HSE06 predicts that the XPS S 2p3/2 signal of rhombohedral beta-CuSCN has a core-level binding energy referenced to the VBM of 163.08 eV.
HSE06 gives the Ba 3d5/2 core level of Ba5Nb4O15 [P-3m1] a core-level binding energy referenced to the VBM of 772.82 eV.